crystal  space group  case  functional  remark  result
gaseous GaHBr  -  name: bromohydridogallium  ωB97X-D3(BJ)  -  Ga–H distance 1.595 Å; Ga–Br distance 2.304 Å; θ_Br-Ga-H 116 degrees
pristine Cu(111)  -  reaction Hf(NMe2)4 → C8H23HfN4* + H* (by C-H scission; Hf(NMe2)4 = tetrakis(dimethylamido)hafnium) at a full inhibitor layer of iodoethane (bound by EtI → C2H5* + I*; 2.7 per nm²), less one molecule per cell,, A = 1.48 nm² per cell  r²SCAN+rVV10  not checked against measurements; an unconfirmed saddle  transition-state energy referenced to the reactants at infinite separation -0.42 eV; energy barrier with respect to the adsorbed state 0.68 eV
amorphous SiO2 with 4.1 OH per nm²  -  MoO2Cl2 adsorbed on a full inhibitor layer of (dimethylamino)trimethylsilane (bound by SiMe3(NMe2) + H* → SiC3H9* + C2H7N; 2.8 per nm²), 1.45 nm² cell  r²SCAN+rVV10  one patch of a glass that a learned potential made; the slab has a lower form  minimum Mo(molecule)–H(inhibitor) distance 3.14 Å; precursor Mo height relative to the top of the undisturbed layer (highest heavy atom) 0.7 Å; Q$_{Bader}$(adsorbate) -0.02 e
gaseous 1-C4F8⁻  -  doublet, anion of: octafluoro-1-butene  ωB97X-D3(BJ)  -  lowest integrated spin density on a single C atom (Hirshfeld partitioning) 0.01; maximum Hirshfeld spin population on a single C atom 0.51
4H-SiC  P63mc  Re on Si's site, on the 2b site with 4 C neighbours at a mean 1.89 Å, with the pure elements as reservoirs  hybrid DFT (HSE06)  a hybrid suits this metal reservoir poorly; not checked against measurements  formation energy ΔE$_f$ with the Fermi level at the center of the bandgap 4.62 eV; stable charge state q at midgap E$_F$ 1 e; E$_{form}$ at the VBM (q = +2) 2.81 eV; E$_{form}$ at the VBM (q = +1) 3.05 eV; E$_{form}$ at the VBM (q = 0) 4.98 eV; E$_{form}$ at the VBM (q = -1) 7.59 eV
Ge:ZrO$_2$ (monoclinic P21/c, 12.5% cation substitution, dopants clustered on adjacent sites)  -  σ = 0, Zr$_{28}$Ge$_4$O$_{64}$ supercell  DFT (r2SCAN)  not checked against measurements; the monoclinic phase is strongly distorted  energy above the polar orthorhombic phase (Pca2_1) -18.6 meV per formula unit
polar orthorhombic (Pca21) ZrO2 with Sr on 3.12% of the cation sites and compensating vacancies on 1.56% of the O sites  -  (001) film at +1% biaxial strain, one quasi-random Zr31SrO63 cell, single domain, axis 1 the long one and 3 along the polarization as counted from fluorite  r²SCAN+rVV10  not checked against measurements  elastic constant C$_{44}$ 81 GPa; elastic constant C$_{55}$ 74 GPa; elastic constant C$_{66}$ 103 GPa
boron nitride (BN)  F$\bar{4}$3m, no. 216  N self-interstitial, charge -1, D2d symmetry, local vibrational mode: the 2nd highest of 2, degenerate  DFT (r2SCAN)  -  ν$_{harm}$(¹⁵N) − ν$_{harm}$(¹⁴N) for isotopic substitution of the defect N -26.3 1/cm